r2SCAN+rVV10 gives MnNbS4 in C2/m an electrons per atom (filled shells, Mn 3d) of 5.3, a band centre from the Fermi level (filled shells, Mn 3d) of -3.76 eV, an electrons per atom (filled shells, Nb 4d) of 3.8, an electrons per atom (filled shells, S 3p) of 4.5 and a band centre from the Fermi level (filled shells, S 3p) of -3.47 eV.

r2SCAN meta-GGA predicts that TiFeRhAl in F-43m has an electrons per atom (filled shells, Ti 3d) of 2.8, a band centre from the valence band top (filled shells, Ti 3d) of -2.56 eV, an electrons per atom (filled shells, Fe 3d) of 7.0, a band centre from the valence band top (filled shells, Fe 3d) of -1.50 eV, an electrons per atom (filled shells, Rh 4d) of 8.3 and a band centre from the valence band top (filled shells, Rh 4d) of -3.64 eV.

r2SCAN+rVV10 predicts that RbK2OBr in P4/mmm has an electrons per atom (filled shells, Br 4p) of 5.7 and a band centre from the valence band top (filled shells, Br 4p) of -4.29 eV.

r2SCAN meta-GGA gives Rb5GdCr4O16 in P2/m an electrons per atom (filled shells, Rb 4p) of 6.0, a band centre from the valence band top (filled shells, Rb 4p) of -8.44 eV, an electrons per atom (filled shells, Gd 5d) of 1.1, a band centre from the valence band top (filled shells, Gd 5d) of -2.92 eV, an electrons per atom (filled shells, Gd 4f) of 7.1 and a band centre from the valence band top (filled shells, Gd 4f) of -2.77 eV.

r2SCAN meta-GGA predicts that Mn2FeAl in Imm2 has an electrons per atom (filled shells, Mn 3d) of 5.7, a band centre from the Fermi level (filled shells, Mn 3d) of -2.62 eV, an electrons per atom (filled shells, Fe 3d) of 6.9, a band centre from the Fermi level (filled shells, Fe 3d) of -2.06 eV, an electrons per atom (filled shells, Al 3p) of 2.7 and a band centre from the Fermi level (filled shells, Al 3p) of -3.50 eV.

r2SCAN+rVV10 gives Ag5PuBr12 in C2/m an electrons per atom (filled shells, Ag 4d) of 9.7, a band centre from the valence band top (filled shells, Ag 4d) of -2.93 eV, an electrons per atom (filled shells, Pu 6d) of 2.2, an electrons per atom (filled shells, Pu 5f) of 5.0, a band centre from the valence band top (filled shells, Pu 5f) of -1.64 eV and an electrons per atom (filled shells, Br 4p) of 5.3.

r2SCAN meta-GGA predicts that C-type aluminum metaphosphate has an electrons per atom (filled shells, Al 3p) of 0.8, a band centre from the valence band top (filled shells, Al 3p) of -5.45 eV, an electrons per atom (filled shells, P 3p) of 1.1, a band centre from the valence band top (filled shells, P 3p) of -5.93 eV, an electrons per atom (filled shells, O 2p) of 5.1 and a band centre from the valence band top (filled shells, O 2p) of -3.01 eV.

r2SCAN meta-GGA gives AgBi2PdO6 in R3 an electrons per atom (filled shells, Ag 4d) of 9.7, a band centre from the Fermi level (filled shells, Ag 4d) of -2.65 eV, an electrons per atom (filled shells, Bi 6s) of 1.7, a band centre from the Fermi level (filled shells, Bi 6s) of -9.11 eV, an electrons per atom (filled shells, Bi 6p) of 1.3 and a band centre from the Fermi level (filled shells, Bi 6p) of -4.47 eV.